{"compound": "uncovered Ru(0001) compared with a SiOCH surrogate, methylated amorphous SiO2 carrying 2.8 Si-bound CH3 and 1.4 OH per nm²", "system": "initial uptake of (1,3-cyclohexadiene)(p-cymene)ruthenium after the inhibitor acetic acid (100 Pa; a full layer wherever it stays), precursor pressure of 10 Pa", "method": "transition-state theory on r²SCAN+rVV10 (no better than guessing on published processes)", "remark": "this method missed its lab check on sticking probabilities; first steps on ideal surfaces, not a film's selectivity; one patch of a glass that a learned potential made; the limits are for a further step that takes 1 s or no time; the slab may have a lower form; this approach missed its lab check on selectivity; uptake on Ru(0001) is rough; uptake on SiOCH is rough", "minimum log10 ratio of the uptake rate on Ru(0001) to that on SiOCH at 350 °C": -10.7, "upper limit of log10(R_Ru(0001)/R_SiOCH) for uptake at 350 °C": -8.6}